Simulation summary

formula & space group & system & method & remark & result \\
\hline
antiparallel bilayer of Bi2SeTe2 in AbCaB CbAcB stacking & - & sites labeled bottom to top, uppercase for anions and lowercase for cations & HSE06-D3(BJ) on r2SCAN+rVV10 geometries & not checked against measurements & electrostatic potential difference (vacuum above minus vacuum below) 36.5 mV \\
bare GaSb(110) & - & etch step CH2F2(g) → CH2F (on 1 Sb) + F (on 1 Ga) (CH2F2 breaking its C-F bond), 1.58 nm² cell & r2SCAN+rVV10 & - & fluorine–carbon separation in the transition state for the bond that breaks 1.89 angstrom; ν$_{imag}$(TS) (lower bound) 446 cm^-1 \\
BN & F-43m & C on B's site next to S on N's site, charge +1, spin 1/2, about C3v symmetry, nucleus: N with 4 B at 1.54 to 1.56 Å, 3.68 Å from the atom with the most spin, mean of 3 alike & PBEsol on HSE06 geometries & - & isotropic hyperfine parameter A$_{iso}$ of ¹⁴N 7.30 MHz; axial part b of the ¹⁴N hyperfine interaction (A∥ = a$_{iso}$ + 2b) 0.22 MHz; ¹⁴N NQCC -0.13 MHz; Voronoi atomic spin population ρ 0.005 electrons \\
rhombohedral perovskite lanthanum aluminate & - & complex formed by a calcium substitutional on lanthanum and a fluorine substitutional on oxygen, ground-state structure at each charge state q & HSEsol & rough, as the host's stress is far from linear; depends on the cell's size; not checked against measurements & ∂(ε(+1/0) − E$_{VBM}$)/∂P -3 meV/GPa; pressure coefficient of the (+1/0) transition level relative to the conduction band, as depth below the CBM -8 meV/GPa \\